Computed values

ThTiF₈ (P4/nbm) was studied in r²SCAN+rVV10, where its net magnetic moment μ equals 0.00 μ_B/atom.
FeSnO₂F₂ (Cmmm) was studied in r²SCAN+U, where its net magnetic moment μ equals 0.00 μ_B/atom.
Bi2NbBr2 (Immm) was studied in DFT-PBE, where its net magnetic moment μ equals 0.00 μ_B/atom.
Within DFT-r2SCAN, LuRh₂B (P6₂22) is found to have a net magnetic moment μ of 0.00 μ_B/atom.
xenotime-type LuAsO₄ was studied in DFT-PBE, where its net magnetic moment μ equals 0.00 μ_B/atom.
DyTl (Pm-3m) was studied in DFT-r2SCAN (remark: 4f moments left out), where its net magnetic moment μ equals 0.00 μ_B/atom.
Within DFT-r2SCAN, K₂FeF₅ (C2/m) is found to have a net magnetic moment μ of 0.00 μ_B/atom.
KCo₂TeO₆ (P6₃22) was studied in r²SCAN+rVV10, where its net magnetic moment μ equals 0.00 μ_B/atom.
Within DFT-PBE, SiAs₂O₅ (P-42₁m) is found to have a net magnetic moment μ of 0.00 μ_B/atom.
Within r²SCAN+rVV10, NaHS (P2₁/m) is found to have a net magnetic moment μ of 0.00 μ_B/atom.
Within r²SCAN+rVV10, KNi₂Sb₂ (I4/mmm) is found to have a net magnetic moment μ of 0.00 μ_B/atom.
GdSb₂ (Cmce) was studied in r²SCAN+rVV10, where its net magnetic moment μ equals 0.00 μ_B/atom.
Within r²SCAN+rVV10, BaAl₂Te₄ (Ama2) is found to have a net magnetic moment μ of 0.00 μ_B/atom.
Li₅Fe₃O₈ (F222) was studied in r²SCAN+U, where its net magnetic moment μ equals 0.19 μ_B/atom.
AlAsO₄ (P2/c) was studied in DFT-r2SCAN, where its net magnetic moment μ equals 0.00 μ_B/atom.
BiAlF₆ (R-3m) was studied in DFT-r2SCAN, where its net magnetic moment μ equals 0.00 μ_B/atom.
Cs₃PdH₅ (P4/mbm) was studied in DFT-r2SCAN, where its net magnetic moment μ equals 0.00 μ_B/atom.
Within r²SCAN+U, Cs₂MnVF₆ (Pmma) is found to have a net magnetic moment μ of 0.00 μ_B/atom.
Ba₃SrCa₂Mo₂O₁₂ (P-4m2) was studied in DFT-r2SCAN, where its net magnetic moment μ equals 0.00 μ_B/atom.
Within DFT-PBE, SbOF (C222) is found to have a net magnetic moment μ of 0.00 μ_B/atom.
Within r²SCAN+rVV10, Cs₄CuAuSb₂ (C2/m) is found to have a net magnetic moment μ of 0.00 μ_B/atom.
Within DFT-r2SCAN, Li2Pd2PtO7 (C2/m) is found to have a net magnetic moment μ of 0.00 μ_B/atom.
CoO(OH) (Pmn21) was studied in r²SCAN+U, where its net magnetic moment μ equals 0.00 μ_B/atom.
Within DFT-r2SCAN, Ta₃W₄Mo₂As (P4/nmm) is found to have a net magnetic moment μ of 0.00 μ_B/atom.
Within DFT-r2SCAN, Mg₄Mn₅(AsO₄)₆ (P2₁/c) is found to have a net magnetic moment μ of 0.00 μ_B/atom.
Hf5CuSb2 (I4/mcm) was studied in DFT-r2SCAN, where its net magnetic moment μ equals 0.00 μ_B/atom.
Within r²SCAN+rVV10, Tm₂Te₄O₁₁ (C2/c) (remark: 4f moments left out) is found to have a net magnetic moment μ of 0.00 μ_B/atom.
Within DFT-PBE, Na₂Pt (P6/mmm) is found to have a net magnetic moment μ of 0.00 μ_B/atom.
EuAuGe (P6₃/mmc) was studied in DFT-r2SCAN, where its net magnetic moment μ equals 0.00 μ_B/atom.
K₂CuMnCl₆ (P4/mnc) was studied in r²SCAN+U+rVV10, where its net magnetic moment μ equals 0.40 μ_B/atom.
Sc₂Pt₃Si₂ (Pbam) was studied in DFT-r2SCAN, where its net magnetic moment μ equals 0.00 μ_B/atom.
Within DFT-r2SCAN, TiPd2Cd (Fm-3m) is found to have a net magnetic moment μ of 0.00 μ_B/atom.